ThRu2Si2 in I4/mmm / DFT (r2SCAN) / mean net atomic charge of Th from Bader analysis 1.90 e / mean net atomic charge of Ru from Bader analysis -1.07 e / mean net atomic charge of Si from Bader analysis 0.12 e
4Hb-TaSe2 in P63/mmc / r2SCAN+rVV10 / mean net atomic charge of Ta from Bader analysis 1.67 e / mean net atomic charge of Se from Bader analysis -0.84 e
Sb2S3 in R-3m / r2SCAN+rVV10 / mean net atomic charge of Sb from Bader analysis 1.24 e / mean net atomic charge of S from Bader analysis -0.83 e
Co2Ni2Ir5 in C2/m / DFT (r2SCAN) / mean net atomic charge of Co from Bader analysis 0.43 e / mean net atomic charge of Ni from Bader analysis 0.20 e / mean net atomic charge of Ir from Bader analysis -0.25 e